Computed values

When F6Mn2Sr(10-11) surface [No. 162] (3.5 Å thick layer) is calculated with optB88-vdW, the net magnetic moment is 1.1 μB per atom.
We ran DFT-HSE06 on Ag3Al3Co2 [No. 8] and found that its net magnetic moment is 0.4 μB per atom.
We ran HISS on CoCuMo2Nb2Ti2 [No. 115] and found that its net magnetic moment is 0.1 μB per atom.
We ran DFT-HSE06 on MnO8Sb2V(010) surface [No. 65] (9.8 Å thick layer) and found that its net magnetic moment is 0.5 μB per atom.
When Ag7CuRh6 [No. 38] is calculated with DFT-r2SCAN, the net magnetic moment is 0.1 μB per atom.
When a sheet of HfS2Se2V is calculated with HSE03, the net magnetic moment is 0.2 μB per atom.
We ran rVV10 on VSe2 [Cmce] and found that its net magnetic moment is 0.3 μB per atom.
We ran DFT-r2SCAN on Co4Ni5(100) surface [No. 139] (3.7 Å thick layer) and found that its net magnetic moment is 1.3 μB per atom.
When FeO3Sr2(001) surface [No. 71] (12.4 Å thick layer) is calculated with DFT-HSE06, the net magnetic moment is 0.7 μB per atom.
We ran DFT-PBEsol on MnTiW2(110) surface [No. 216] (6.5 Å thick layer) and found that its net magnetic moment is 0.3 μB per atom.
When CrHfP(001) surface [No. 62] (14.9 Å thick layer) is calculated with DFT-r2SCAN, the net magnetic moment is 0.2 μB per atom.
When RbMnVBr6 [P312] is calculated with DFT-PBEsol, the net magnetic moment is 0.8 μB per atom.
When Co5Mn3 [No. 25] is calculated with DFT-PBEsol (remark: doubtful), the net magnetic moment is 0.5 μB per atom.
When a (10-10) film of GeNi2Zn2 (thickness ≈ 14 Å, indices referred to the ordered cell, Co substituted for the outermost Ni) is calculated with DFT-r2SCAN, the net magnetic moment is 0.1 μB per atom.
When EuGa [No. 12] is calculated with DFT-PBEsol, the net magnetic moment is 3.5 μB per atom.
We ran BLYP on Co2Fe3Pt4(001) surface [No. 12] (15.0 Å thick layer) and found that its net magnetic moment is 1.5 μB per atom.
We ran HSEsol on Fe2Hf3Si4(010) surface [No. 12] (7.8 Å thick layer) and found that its net magnetic moment is 0.5 μB per atom.
We ran DFT-PBEsol on IrNi5 [No. 38] and found that its net magnetic moment is 0.6 μB per atom.
When Co5Cu2(11-20) surface [No. 166] (4.9 Å thick layer) is calculated with DFT (LDA), the net magnetic moment is 1.2 μB per atom.
We ran r²SCAN+rVV10 on a sheet of MnSnSe4 [P2/m] (2 layers) and found that its net magnetic moment is 0.5 μB per atom.
We ran DFT-PBEsol on Mn2Se4Ti [No. 8] and found that its net magnetic moment is 0.9 μB per atom.
We ran DFT-HSE06 on VNbO4 [P2/c] and found that its net magnetic moment is 0.3 μB per atom.
We ran DFT-PBEsol on the (010) surface of MnRhP [Pnma] (7.2 Å film) and found that its net magnetic moment is 1.0 μB per atom.
When a (100) film of Cs2F5MoO (~10 Å slab cut parallel to {110} of the cubic parent structure, with Br occupying the outermost F sites) is calculated with SOGGA, the net magnetic moment is 0.1 μB per atom.